DFT results

Formula, Symmetry, System, Method, Remark, Result
BaSr2Bi2, P-3m1, keeping the BaSr2Sb2 lattice, DFT-PBEsol, doubtful: two programs disagree under PBEsol, theoretical smallest direct gap 0.899 eV
AsPO2F6, P-1, -, HSE06+D3(BJ), without LO-TO splitting, highest zone-center phonon 1232 cm-1